DFT results

At the PET-OMat-S (machine-learned potential) level, TiPTe (space group Immm) (lattice fixed to that of TiPSe) shows a softest optical mode frequency at q = 0 (negative if unstable) of 129.3 cm-1.